First-principles data

Formula & Space group & System & Method & Result \\
\hline
ordered Ge0.625Sn0.375 & R3m, #160 & - & HSE06 & N(E) within ~0.2 eV of E_F 0.034 states/eV per atom \\
Rh2CuSi & Fm-3m, #225 & - & PBEsol+SOC & N(E) within ~0.2 eV of E_F 0.390 states/eV per atom; mean magnitude of the group velocity on the Fermi surface 5.123 10⁵ m/s \\
Cu3Ga & Pm-3m, #221 & - & mBEEF & N(E) within ~0.2 eV of E_F 0.277 states/eV per atom; mean magnitude of the group velocity on the Fermi surface 11.30 10⁵ m/s \\
Au2SnSb & R-3m, #166 & +1.5% biaxial strain parallel to (11-20) & HSE06 & N(E) within ~0.2 eV of E_F 0.384 states/eV per atom; mean magnitude of the group velocity on the Fermi surface 11.07 10⁵ m/s \\